First-principles data

| compound | symmetry | system | functional | remark | result | lab value |
|---|---|---|---|---|---|---|
| Nb-Mo-Ru-Ag compound Nb$_{2}$MoRu$_{4}$Ag | P4/mmm | - | HSE | - | density of states N(E) averaged over approximately E$_{F}$ ± 0.2 eV 0.458 states/eV per atom | - |
| Ti-Au-Zn compound Ti$_{4}$AuZn | P4/mmm | - | HSE | - | density of states N(E) averaged over approximately E$_{F}$ ± 0.2 eV 0.470 states/eV per atom | - |
| RuCuBi$_{2}$O$_{6}$ (ruthenium copper bismuth oxide) | R3 | at 4 GPa | PBEsol+SOC | not the ground state; doubtful: the run may have ended in a false, metastable or unconverged electronic or spin state | density of states N(E) averaged over approximately E$_{F}$ ± 0.2 eV 0.764 states/eV per atom; largest local spin magnetic moment μ$_{spin}$ 0.006 μ_B | - |
| alpha′-Ag$_{3}$In | Pm$\bar{3}$m | +3.6% shear strain between [110] and [001] | rMGGAC | - | density of states N(E) averaged over approximately E$_{F}$ ± 0.2 eV 0.286 states/eV per atom; average v$_{F}$ 12.59 10⁵ m/s | - |
| LaSc$_{3}$S$_{4}$ (lanthanum scandium sulfide) | Pm$\bar{3}$m | +1.5% biaxial strain in the (001) plane | r²SCAN | - | density of states N(E) averaged over approximately E$_{F}$ ± 0.2 eV 0.602 states/eV per atom; total energy per atom referenced to zero strain 6.726 meV atom⁻¹; mean in-plane stress (negative in compression) 3.362 GPa | - |
| RuPtO4 | Cmmm | -1.2% biaxial strain in the (001) plane | GGA-PBEsol | - | density of states N(E) averaged over approximately E$_{F}$ ± 0.2 eV 0.630 states/eV per atom; total energy per atom referenced to zero strain 3.836 meV atom⁻¹; mean in-plane stress (negative in compression) -4.897 GPa | - |
| Au$_{2}$In$_{2}$Sb (gold indium antimonide) | P$\bar{3}$m1 | -4.5% uniaxial strain along [11-20], other dimensions held | r²SCAN | - | density of states N(E) averaged over approximately E$_{F}$ ± 0.2 eV 0.349 states/eV per atom | - |
| Ag2Au | Cmcm | - | PBEsol+SOC | - | density of states N(E) averaged over approximately E$_{F}$ ± 0.2 eV 0.294 states/eV per atom | - |
| KNi2Se2 | I4/mmm | at 12 GPa | rev-vdW-DF2 | - | density of states N(E) averaged over approximately E$_{F}$ ± 0.2 eV 0.951 states/eV per atom | - |
| La2ScSn2 | Immm | - | HSE | - | density of states N(E) averaged over approximately E$_{F}$ ± 0.2 eV 0.606 states/eV per atom | - |
| V-Ag-Cu compound V$_{3}$AgCu | I4mm | - | MS-B86bl | - | density of states N(E) averaged over approximately E$_{F}$ ± 0.2 eV 0.803 states/eV per atom | - |
| SrLaAg$_{2}$Si$_{2}$ (strontium lanthanum silver silicide) | P$\bar{3}$m1 | on the lattice of SrLaAg2Ge2 | GGA-PBEsol | doubtful: it relaxed to a cell whose proportions differ from the given one's by over 8% | density of states N(E) averaged over approximately E$_{F}$ ± 0.2 eV 0.656 states/eV per atom | - |
| Ir-Ag compound Ir$_{2}$Ag$_{5}$ | C2/m | - | HISS | - | density of states N(E) averaged over approximately E$_{F}$ ± 0.2 eV 0.339 states/eV per atom | - |
| Zr-V-W compound ZrV$_{4}$W | F$\bar{4}$3m | on the lattice of TiV4W | HSE03 | - | density of states N(E) averaged over approximately E$_{F}$ ± 0.2 eV 1.084 states/eV per atom | - |
| Zr-Rh-Pd-Al compound Zr$_{3}$Rh$_{2}$PdAl$_{3}$ | P$\bar{6}$2m | - | HSEsol | - | density of states N(E) averaged over approximately E$_{F}$ ± 0.2 eV 0.393 states/eV per atom | - |
| MnAl | P4/mmm | - | mBEEF | - | density of states N(E) averaged over approximately E$_{F}$ ± 0.2 eV 0.515 states/eV per atom; average v$_{F}$ 5.195 10⁵ m/s; spin polarization near the Fermi level -46.52 %; largest local spin magnetic moment μ$_{spin}$ 3.389 μ_B | MnAl (τ, P4/mmm): ordered moment = 1.94 μB (for Mn) |
| NiCuTe | F-43m | at 10 GPa | r²SCAN | - | density of states N(E) averaged over approximately E$_{F}$ ± 0.2 eV 0.449 states/eV per atom; average v$_{F}$ 6.826 10⁵ m/s | - |
| TlInS (thallium indium sulfide) | Cmcm | -2.4% biaxial strain in the (001) plane, other dimensions held | HSE | - | density of states N(E) averaged over approximately E$_{F}$ ± 0.2 eV 0.145 states/eV per atom; total energy per atom referenced to zero strain 7.777 meV atom⁻¹; mean in-plane stress (negative in compression) -1.882 GPa | - |
| CuHfP$_{2}$ (copper hafnium phosphide) | P4/nmm | - | MS-B86bl | doubtful: the average over energy may be far from the value at the Fermi level itself, and can even change the other way | density of states N(E) averaged over approximately E$_{F}$ ± 0.2 eV 0.294 states/eV per atom | - |
| Zr-Ru compound Zr$_{5}$Ru$_{3}$ | P4/mmm | - | r²SCAN | - | density of states N(E) averaged over approximately E$_{F}$ ± 0.2 eV 0.643 states/eV per atom | - |
| CuGeTe | Pmn2$_{1}$ | on the lattice of PdGeTe | r²SCAN | - | density of states N(E) averaged over approximately E$_{F}$ ± 0.2 eV 0.486 states/eV per atom; Drude plasma energy ħω_p averaged over directions 4.905 eV; bulk resistivity × MFP, directional mean 13.42 10⁻¹⁶ Ω m² | - |
| A15 niobium-germanium | - | +3% uniaxial strain along [001] | GGA-PBEsol | - | density of states N(E) averaged over approximately E$_{F}$ ± 0.2 eV 1.159 states/eV per atom; uniaxial stress σ (positive in tension) 5.472 GPa | - |
| Ti-Rh-Co-Al compound Ti$_{3}$Rh$_{2}$CoAl$_{3}$ | P$\bar{6}$2m | - | GGA-PBEsol | - | density of states N(E) averaged over approximately E$_{F}$ ± 0.2 eV 0.634 states/eV per atom; spin polarization near the Fermi level 17.22 %; arithmetic mean of the Voigt and Reuss shear moduli 59.23 GPa; aggregate Young's modulus Y (VRH) 158.7 GPa; second-order elastic constant C$_{11}$ 262.9 GPa; second-order elastic constant C$_{12}$ 149.1 GPa | - |
| Ta-Ru compound TaRu$_{3}$ | P6$_{3}$/mmc | - | HSEsol+SOC | - | density of states N(E) averaged over approximately E$_{F}$ ± 0.2 eV 0.738 states/eV per atom | - |